c-In2O3, defect pair of Sn replacing In and the In vacancy (Sn_In–V_In), In sites with 6 O ligands, mean bond length 2.18 Å, and 6 O ligands, mean bond length 2.19 Å, net spin moment 1 μB when the charge is -1 and 0 μB when it is -2, metastable geometry at charge -2 by HISS (remark: one charge is never the lowest (negative U); the host also self-traps holes; from an extrapolated curve; such barriers missed their lab check, and real ones can be far lower) -> classical capture barrier from the configuration-coordinate curves (hole capture at charge -2) 0.22 eV
uncovered monoclinic HfO2(-111), reaction ZrCp(NMe2)3 → Zr(C5H5)(NMe2)2* + NMe2* (dissociative adsorption), surface cell area 1.31 nm² by RPBE//r²SCAN+rVV10 (remark: r2SCAN+rVV10 missed its lab check on barriers; a more strongly bound state lies off this path) -> activation barrier (from the adsorbed state) -0.03 eV, overall barrier (largest rise from any state to a later one) 1.25 eV
SiH2I2(ads) on Mo3Si(110) (Si-term., 3.7 N(CH3)2/nm² preadsorbed), 1.35 nm² surface supercell by RPBE//rev-vdW-DF2 (remark: the same calculation in rev-vdW-DF2 missed its lab check on clean surfaces; the layer rearranges into a higher form than its reference, and a lower one may exist; an adsorbed state may be short-lived; it may split as it lands; the search may have missed a lower arrangement of the layer) -> change in adsorption energy from the clean surface (positive if weaker) 1.34 eV
metathesis reaction InH2F + BH3 → InH3 + BH2F in the gas phase by ωB97M-V//ωB97X-D3(BJ) (remark: not checked against measurements) -> reaction enthalpy at 298 K -73.8 kJ/mol, Gibbs energy of reaction at 100 °C and 1 bar -73.1 kJ/mol, Gibbs energy of reaction at 200 °C and 1 bar -72.8 kJ/mol, Gibbs energy of reaction at 300 °C and 1 bar -72.4 kJ/mol, Gibbs energy of reaction at 400 °C and 1 bar -71.9 kJ/mol
amorphous In-Ga oxide (In:Ga = 1:5), O atom (bonded to 3 Ga at 1.86 to 1.91 Å), defect-free, quenched sample 3 by HSE06 on r²SCAN geometries (remark: such values missed their lab check; a learned potential made the glass) -> quadrupole coupling C_Q of ¹⁷O 6.96 MHz
the reaction W(cyclo[CCHCHCHCH])* → W* + cyclo[CCHCHCHCH]* on W(110) by harmonic transition-state theory on r²SCAN+rVV10//rev-vdW-DF2 (remark: the same calculation in rev-vdW-DF2 missed its lab check on barriers; an adsorbate's ring lies on the surface, and has nearly left its metal; no saddle, and the path may rise further) -> log10 of the forward rate constant in s⁻¹ (200 °C) 7.8, log10 of the forward rate constant in s⁻¹ (300 °C) 8.5, log10 of the forward rate constant in s⁻¹ (400 °C) 9.1
solid Er(C2H12B2N)3(thf) (C2H12B2N has SMILES [BH3-][N+]([BH3-])(C)C), molecular crystal, space group Pca21, 8 formula units per primitive cell, an ordered model of a disordered crystal by rev-vdW-DF2 (remark: this method missed its lab check on differences between like compounds; this functional's sublimation energies depend on the pseudopotentials) -> static sublimation energy (no vibrations) 141.8 kJ/mol, sublimation enthalpy at 298 K (estimated as the static energy minus 2RT) 136.9 kJ/mol, energy to separate the crystal into unrelaxed molecules 147.9 kJ/mol, energy change of a free molecule on relaxing from its shape in the crystal -6.0 kJ/mol
cubic Ir (Fm-3m), N_i at the 1/2⟨110⟩ 60° dislocation, Burgers vector b = 1/2⟨110⟩, ξ = ⟨110⟩, glide on (111), linear defect density of 1 per 8.1 Å by GGA-PBEsol -> distance of its best site from the core's centre 4.7 Å
a-HfO2 between two TiN(001) contacts, Ti atom (bonded to 1 H at 1.76 Å and 5 N at 2.03 to 2.15 Å; bonded to the added H; in the electrode's outer plane) at interstitial H (1.6 Å into the amorphous HfO2 from the electrode's outer plane) in a stack by LAK ΔSCF on r²SCAN geometries (remark: atoms' shifts narrowly missed their lab check; one small model of the interface; the stack has a lower, rebuilt form; includes a wider rearrangement of the stack; atoms move off their sites) -> core-level Ti 2p binding-energy shift (relative to the same atom without the defect) -0.26 eV
Si0.5Ge0.5(100) passivated with OH on the Si end and H on the Ge end of every dimer, switching sides from one dimer to the next in the row, N atom (bonded to 2 C and Hf; one of 3 alike) of intact adsorbed Hf(NMe2)4, adsorption density 0.82 nm⁻² by PBEsol ΔSCF on r²SCAN+rVV10 geometries (remark: its lab check passed, but had no case like this; one random arrangement of the alloy; at best metastable, as a reacted form is lower) -> core-level N 1s binding energy (from the vacuum level of the adsorbate-free surface, calibrated to one measured line) 402.51 eV
transition state of the gas-phase ligand exchange MoHCp(CO)3 + AlCl3 → MoHCl(CO)3 + AlCpCl2, step 1 of 2 on the singlet surface by ωB97X-D3(BJ) -> Mo-C distance (bond that the reaction breaks) 2.37 Å, Mo-C Mayer bond order (bond that the reaction breaks) 1.21, Al-Cl distance (bond that the reaction breaks) 2.15 Å, Al-Cl Mayer bond order (bond that the reaction breaks) 0.94, Mo-Cl distance (bond that the reaction forms) 2.95 Å, Mo-Cl Mayer bond order (bond that the reaction forms) 0.29
Ag replacing Si at a (011) twin boundary in NiSi (MnP-type), 1.51 solutes per nm² of boundary by LAK + Landauer transport (remark: the same calculation in r2SCAN missed its lab check on pure metals' clean boundaries; the solute hardly binds there; the solute's site lies off the boundary plane; may not be converged) -> specific resistance added to the clean boundary's 0.57 fΩ m², specific resistance 2.45 fΩ m², mean electron reflection probability 57.8 %, Landauer conductance per area 0.2358 ×10¹⁵ S/m²
GaSb (F-43m) with P on 3.12% of the Sb sites (5.5×10²⁰ cm⁻³), periodic array of neutral dopants, at the undoped r2SCAN+rVV10 lattice, no spin-orbit coupling by r²SCAN (remark: not checked against measurements) -> energy of the conduction valley at L relative to the band edge (undoped host) 0.194 eV, change on doping in the energy of the conduction valley at L relative to the band edge 0.041 eV, energy of the conduction valley at 0.81 of the way from Γ to X relative to the band edge (undoped host) 0.557 eV, change on doping in the energy of the conduction valley at 0.81 of the way from Γ to X relative to the band edge 0.073 eV
aluminum nitride (AlN), defect pair of Ge replacing Al and Si replacing Al (Ge_Al–Si_Al), charge state -1, total spin 1/2, point group approx. Cs by r²SCAN on HSE06 geometries (remark: this charge is never the stable one) -> net spin on all the Al atoms 0.21 electrons, net spin on all the Ge atoms 0.44 electrons, net spin on all the N atoms 0.34 electrons, net spin on all the Si atoms 0.01 electrons
cubic magnesium zinc selenide (MgZn3Se4) (P-43m), interstitial Cr (Cr_i), atomically ordered alloy by r²SCAN -> distance from the Cr atom to its nearest neighbour, Se (charge +2) 2.68 Å, distance from the Cr atom to its nearest neighbour, Se (charge +1) 2.49 Å
amorphous indium gallium zinc oxide with an atomic ratio of In:Ga:Zn = 1:1:4, O atom (bonded to 1 Ga and 2 Zn at 1.83 to 1.96 Å) (the higher in coupling of 2 such), quenched structure 5, no defects by HSE06 on r²SCAN geometries (remark: such values missed their lab check; a learned potential made the glass) -> quadrupole coupling C_Q of ¹⁷O 5.32 MHz
interstitial H in amorphous In-Si oxide (In:Si = 14:1), mean over samples by HISS + transition-state theory with r²SCAN prefactors (remark: a learned potential made the glass; the activation energy is too high, to judge by measurements on In-Ga-Zn oxides) -> log10 of the defect's diffusivity in cm²/s (at 100 °C, Fermi level at the conduction band minimum, with trapping at charge -1) -18.8, log10 of the defect's diffusivity in cm²/s (at 200 °C, Fermi level at the conduction band minimum, with trapping at charge -1) -15.1, log10 of the defect's diffusivity in cm²/s (at 300 °C, Fermi level at the conduction band minimum, with trapping at charge -1) -12.7, log10 of the defect's diffusivity in cm²/s (at 400 °C, Fermi level at the conduction band minimum, with trapping at charge -1) -11.0
bare Pt(111) surface, C atom (bonded to 3 H and N; one of 6 alike) of intact adsorbed HfCp(NMe2)3, adsorption density 0.94 nm⁻² by r²SCAN ΔSCF on r²SCAN+rVV10 geometries (remark: not checked against measurements) -> core-level C 1s binding-energy shift (relative to C bonded to 3 H and N in gaseous HfCp(NMe2)3, after adding the adsorbate-free surface's work function) 0.23 eV, initial-state part of the C 1s shift (relative to C bonded to 3 H and N in gaseous HfCp(NMe2)3, after adding the adsorbate-free surface's work function) 2.53 eV, final-state (screening) part of the C 1s shift (relative to C bonded to 3 H and N in gaseous HfCp(NMe2)3, after adding the adsorbate-free surface's work function) -2.30 eV
hexagonal La2O3, defect pair of Zr replacing La and interstitial H (Zr_La–H_i), charge +1, spin 1/2, about C1 symmetry, nucleus: Zr with 5 O at 2.05 to 2.22 Å and 1 H at 2.42 Å, part of the defect, 2.42 Å from the atom with the most spin by HSE (remark: hardly checked against measurements for such a metal; this charge is never the stable one; the orbital term is left out, and may be large; the isotropic part lacks core polarization) -> axial ⁹¹Zr hyperfine coupling b (A∥ = a + 2b) -19.6 MHz
reaction intermediate for cleavage of the Sc–N bond in Sc(OH)F(H2O)-NHSc(OH)2(H2O) (ScN cluster model) by HF in aqueous solution, 3 further explicit waters, etchant at 1 mol/L, a path on which the metal first binds the new group; at this point: with the bond whole and a new group other than water on the metal by ωB97M-V/SMD//B3LYP-D4 -> Sc-N Wiberg bond order (bond to the leaving group) 0.48, intrinsic atomic orbital charge on the central Sc 1.43 e, intrinsic atomic orbital charge on the leaving N -1.01 e
amorphous indium zinc oxide with an atomic In:Zn ratio of 1:1, O atom (bonded to 3 In and 1 Zn; 3.12 Å from the defect) at an O vacancy (charge 0; the missing O was bonded to 2 In and 2 Zn; nearest metals In at 1.7 Å, In at 2.0 Å, Zn at 2.1 Å, Zn at 2.5 Å and In at 3.6 Å) by r²SCAN (remark: such values missed their lab check; a learned potential made the glass; the sign means little, as η is near 1) -> quadrupole coupling C_Q of ¹⁷O 1.50 MHz, field-gradient asymmetry η 0.94
alpha-quartz SiO2 (P3221), Hf on Si's site next to interstitial Cu, charge 0, spin 1/2, about C1 symmetry, nucleus: Cu with 2 O at 2.14 to 2.17 Å and 1 Hf at 2.61 Å, part of the defect and with the most spin by DD-PBE0 on HSE06 geometries (remark: transition-metal guests' couplings missed their lab check; this charge is never the stable one; much of the isotropic part may be the PAW potential's error; the orbital term is left out, and may be large) -> isotropic ⁶³Cu hyperfine coupling a 4102 MHz
heavily magnesium-doped GaAlAs2 (P-4m2) with 12.5% aluminum-site substitution (1.4×10²¹ cm⁻³), ordered alloy, periodically repeated neutral dopants, lattice constants fixed at the undoped r2SCAN values, no SOC by TASK on r²SCAN geometries (remark: not checked against measurements) -> Fermi level below the valence band edge (undoped host with as many holes in jellium) 0.294 eV
tetragonal intermetallic Ru2Al3 (I4/mmm), carbon trapped by the aluminum vacancy, lowest-energy V_Al site, C coordination: 4 Ru + 1 Al, incl. E_f(V_Al), μ_C from CH4 with H2 released, μ_Al from pure Al by RPBE on rescaled r²SCAN geometries (remark: not checked against measurements) -> solution energy (without zero-point energy) 3.91 eV, solution energy (with zero-point energy from r2SCAN) 3.36 eV
reaction MoO2(acac)2* + O* → MoO2(CH3C(O)CC(CH3)O)(acac)* + OH* on Mo(110) precovered with 9.1 O per nm², 1.75 nm² cell, acac: acetylacetonate by harmonic transition-state theory on r²SCAN+rVV10//rev-vdW-DF2 (remark: the same calculation in rev-vdW-DF2 missed its lab check on clean surfaces' barriers; may be too fast, as any rise to the separated fragments isn't counted) -> log10 of the forward rate constant in s⁻¹ (200 °C, per site at unit coverages) -3.7, log10 of the forward rate constant in s⁻¹ (300 °C, per site at unit coverages) -0.8, log10 of the forward rate constant in s⁻¹ (400 °C, per site at unit coverages) 1.2
the reaction Mo(C6H6)* → Mo(cyclo[CCHCHCHCHCH])* + H* on Mo/Si-terminated tetragonal MoSi2(110) by RPBE//rev-vdW-DF2 (remark: this method puts whole depositions too far uphill) -> reaction energy (each species adsorbed separately) 0.75 eV
non-crystalline HfOF2, ligand transfer F* + HCl → Cl* + HF, which hands Cl to a top Hf atom (originally bonded to 6 F), surface unit cell of 1.39 nm² by r²SCAN+rVV10 (remark: this method missed its lab check on barriers; one site of one small amorphous model; the barrier may be largely the molecule's release from another site) -> activation barrier (from the adsorbed state) 0.64 eV, transition-state energy (relative to the separated reactants) 0.07 eV, reverse barrier (from the adsorbed products) 0.17 eV, overall barrier (largest rise from any state to a later one, desorption included) 0.84 eV
outward Cl diffusion at Ti5Si3(0001) (Si/Ti termination), absorbed Cl (up to 2.15 Å deep) to adsorbed, each in its lowest-energy site, 2.1 atoms/nm² by r²SCAN+rVV10 on rescaled rev-vdW-DF2 geometries (remark: not checked against measurements; the slab may have a lower magnetic state; run without spin, though it may be magnetic) -> overall barrier (without zero-point energy) 1.93 eV
Sb at an Ir site in a-Ir45Ta55, average over sites by PBEsol on r²SCAN geometries (remark: not checked against measurements; a learned potential made the glass; only 2 sites gave a value) -> substitution energy (against bulk Sb and bulk Ir) 1.48 eV
bare (-111) surface of the monoclinic polymorph of ZrO2, ordered monolayer of the phosphonic acid C12H24F3O3P (R-PO(OH)2 → RPO3H* + H*, R = 12,12,12-trifluorododecyl, H* on a surface anion) by rev-vdW-DF2 (remark: not checked against measurements; a small difference, which magnifies errors; at one density or more, a proton has passed between the heads, so the equation gives their average form; at one density or more, protons moved, so the layer isn't quite the equation's product) -> reaction energy per added molecule (on going from 2.25 to 4.51 per nm², negative if favourable) -2.4 eV
cubic nickel silicide (NiSi2) (Fm-3m), Cr replacing Ni (Cr_Ni) by r²SCAN -> Bader charge of Cr 0.03 e, magnetic moment of Cr 0 μB, relaxation volume -2.8 Å³, shortest Cr-Si distance 2.32 Å
shorted metal-ferroelectric-metal structure of Pca2_1 ZrO2(001) with Mo(110) as top and bottom electrodes, 8 cation planes thick, bcc Mo strained to fit the film, abrupt single-domain model, polarization counted from cubic fluorite, polarized from bottom to top, with one O moved from the film's outermost layer into the electrode at the bottom interface, one per 80 Å², neutral cell by LDA on r²SCAN+rVV10 geometries (remark: the same calculation in r2SCAN+rVV10 missed its lab check) -> energy to move that O into the electrode 2.82 eV